Simulation summary

- amorphous SiO$_2$ with a surface OH concentration of 4.1 × 10¹⁴ cm⁻², etch step (*O)2SiF2 + CHF3(g) → (*O)SiF3 + *OCHF2 (CHF3 breaking the Si-O back bond; once the site has reacted with 1 HF), Si site with initial bond lengths Si-F 1.57, 1.58 Å and Si-O 1.60, 1.61 Å, breaking the 1.61 Å bond, 1.45 nm² cell: HSE06-D3(BJ)//r2SCAN+rVV10 (remark: not checked against measurements; one patch of a glass that a learned potential made; one site of one small amorphous model; the surface is metastable, as it has a lower form) ΔE$_{ads}$ prior to reaction (< 0 when bound) -0.33 eV, reaction energy from separated reactants to product -0.27 eV, ΔE$_r$ for the best of the sites examined (separated reactants to product) -0.48 eV
- hydrogen-terminated silicon (110) with one Si-H bond per top-layer atom, etch step (*Si)(*SiH)2SiH + CF2(g) → (*SiH)2SiH-CF2-*Si (CF2 inserting into the Si-Si back bond), A$_{cell}$ = 1.25 nm²: HSE06-D3(BJ)//r2SCAN+rVV10 with a CCSD(T) cluster correction (remark: not checked against measurements) ΔE$_{ads}$ prior to reaction (< 0 when bound) -0.13 eV, reaction energy from separated reactants to product -1.04 eV
- otherwise H-covered Si(001)-2×1, reaction Ge2H6(g) → Ge2H5* + H* (dissociative adsorption) at the two atoms of one dimer (bare Ge and bare Ge), 2.36 nm² cell: RPBE//r2SCAN+rVV10 (remark: not checked against measurements) adsorption energy of the reactant before it reacts (negative values mean binding) 0.25 eV, reaction energy relative to the separated reactants -1.10 eV
- α-phase Al$_2$O$_3$(0001) surface after hydroxylation, with an areal density of bridging OH of 15.3 nm⁻², reaction O-H* + ZrCl4 → O-ZrCl3* + HCl (first ligand exchange), in-plane supercell area 1.37 nm²: r2SCAN+rVV10 (remark: not checked against measurements) adsorption energy of the reactant before it reacts (negative values mean binding) -2.69 eV, energy of the separated products relative to the separated reactants, at the best site found -1.80 eV
- F/NH-terminated β-Si$_3$N$_4$(0001) (6.0 F/nm², 6.0 NH/nm²), etch step (*N)2(*NH)SiF + CH3F(g) → (*N)2SiF2 + *NH(CH3) (CH3F breaking the Si-N back bond (to *NH)), A$_{cell}$ = 1.50 nm²: HSE06-D3(BJ)//r2SCAN+rVV10 with a ωB97M-V cluster correction (remark: not checked against measurements) ΔE$_{ads}$ prior to reaction (< 0 when bound) -0.32 eV, reaction energy from separated reactants to product 2.03 eV
- adsorbate-free GaN(10-10), reaction SiMe3(NMe2) → SiMe3* + NMe2* (dissociative adsorption), in-plane supercell area 0.99 nm²: ωB97M-V//r2SCAN+rVV10 (remark: not checked against measurements) adsorption energy of the reactant before it reacts (negative values mean binding) -1.85 eV, reaction energy relative to the separated reactants -2.40 eV
- (001) CuCl$_2$ surface, ligand transfer Cl* + Zn(C2H5)2 → C2H5* + ZnCl(C2H5), which hands C2H5 to a top Cu atom (originally bonded to 4 Cl), 1.67 nm² slab cell: rev-vdW-DF2//r2SCAN+rVV10 (remark: not checked against measurements; a lower magnetic state may exist; its electronic state is in doubt) ΔE$_{ads}$ before reaction (negative if bound) -1.16 eV, final-state energy before desorption, relative to the separated reactants -1.14 eV, ΔE (separated reactants → separated products, most stable surface structure found) -0.89 eV
- otherwise hydrogen-terminated 4H-SiC(0001) surface with steps one bilayer high, reaction SiH3CH3(g) → SiH2CH3* + H* (dissociative adsorption; SiH2CH3 goes to the C atom and H to the Si atom) at an atom of a step's edge and a top atom bonded to it (bare C and bare Si), in-plane supercell area 2.62 nm²: r2SCAN+rVV10 (remark: not checked against measurements) adsorption energy of the reactant before it reacts (negative values mean binding) -0.67 eV, reaction energy relative to the separated reactants -2.64 eV